DFT results

CaY₂SnN (P4/mmm)
functional: DFT (PBEsol)
volume per atom: 21.6 Å³/atom

ordered In₀.₇₅Al₀.₂₅As (Pmm2)
functional: DFT (LDA)
formation enthalpy: -0.29 eV per atom